{"formula": "a-In–Ga–Zn–O with cation ratio In:Ga:Zn = 5:1:6", "case": "In atom (bonded to 5 O; 3.62 Å from the defect) at an O vacancy holding one H (charge +1; as H on metal; the missing O was bonded to 2 In and 1 Ga; nearest metals Ga at 1.8 Å, In at 2.5 Å, In at 2.5 Å, Zn at 3.2 Å and In at 3.6 Å)", "xc": "r²SCAN", "remark": "not checked against measurements; a learned potential made the glass; without the cell's charged background, about 0.2 eV higher per unit of positive charge; with the core hole its sign may differ", "initial-state In 1s binding energy relative to the average for indium in the defect-free film [eV]": 0.09, "In 1s BE shift (initial state only, same atom, defective minus pristine) [eV]": 0.02}
{"formula": "initially bare cubic TaN(100), then modified (added Cl: 10.4 per nm²)", "case": "recoil ejection of Cl from the surface, kick along the outward normal to the Cl atom, which has 1 Cl-Ta bond to the surface and is outermost, 0.77 nm² cell at 0 K", "xc": "r²SCAN", "pre-kick Cl-Ta surface-attachment bond length [Å]": 2.30, "Bader charge on the kicked Cl atom before the kick [e]": -0.54, "mean Bader charge ⟨q_Ta⟩ of its bonding partners before the recoil [e]": 2.13}
{"formula": "tetragonal MoSi2(110) ∥ Ti(0001) coincidence interface with Al on an Si site", "case": "solute replaces Si, solute–interface distance 3.5 Å, concentration 1 atom per 0.71 nm², surface meshes matched 4:9, azimuthal rotation 0.1°, epitaxial strains in Ti of 2.8% and 2.5%", "xc": "r²SCAN", "remark": "not checked against measurements; an idealized interface, with no sites tried inside the Ti; a lower structure may exist", "impurity segregation energy with respect to a substitutional lattice site in bulk MoSi2 (negative if bound) [eV]": 0.32}
{"formula": "2H-MoTe2", "sg": "P6_3/mmc", "case": "B replacing Mo (B_Mo)", "xc": "r²SCAN+rVV10 with HSE06 band edges", "remark": "a charge may not be stable; this method missed its lab check", "highest stable defect charge state [e]": 1}
{"formula": "amorphous In-Ga oxide (In:Ga = 2:1)", "case": "O atom (bonded to 2 In and 1 Ga at 1.85 to 2.14 Å) (the higher in coupling of 2 such), defect-free, quenched sample 4", "xc": "r²SCAN with semicore states", "remark": "such values missed their lab check; a learned potential made the glass", "¹⁷O C_Q [MHz]": 4.84}
{"formula": "additional germanium atom in the amorphous Ni55W45 matrix", "case": "relaxed from the largest voids, site-averaged", "xc": "RPBE on r²SCAN geometries", "remark": "the same calculation in r2SCAN missed its lab check; a learned potential made the glass; other atoms move most in some hops; some hops end in hardly any well; single hops understate the barrier to diffusion", "lowest hopping barrier (single jump) [eV]": 1.57}
{"formula": "hydroxylated m-ZrO2(001) slab carrying 7.5 bridging OH groups per square nanometre", "case": "reaction O-Zr(C5H5)(NMe2)2* + H2O → O-Zr(C5H5)(NMe2)(OH)* + HNMe2 (co-reactant's ligand exchange; following O-H* + ZrCp(NMe2)3 → O-Zr(C5H5)(NMe2)2* + HNMe2; the grafted Zr is bonded to two O and one OH of the surface), 1.07 nm² surface cell", "xc": "r²SCAN+rVV10", "Hirshfeld partial charge of the reacting O at the TS [e]": -0.21, "Hirshfeld partial charge of the reacting H at the TS [e]": 0.12, "E_HOMO (slab, vs. vacuum, after reaction, any gas product removed) [eV]": -5.83, "vacuum-aligned lowest empty level of the slab after reaction and purge of any gaseous product [eV]": -2.74, "net change over the step in the simulation cell's out-of-plane dipole (positive outwards, initial surface to final surface, any gas-phase product removed) [e Å]": -0.32}
{"formula": "C", "sg": "Fd-3m", "case": "interstitial C next to interstitial H, charge 0, Cs symmetry, local vibrational mode: the highest of 7, mainly a stretch of C-H", "xc": "PBEsol at r²SCAN's lattice", "mode frequency (harmonic) [cm^-1]": 3647}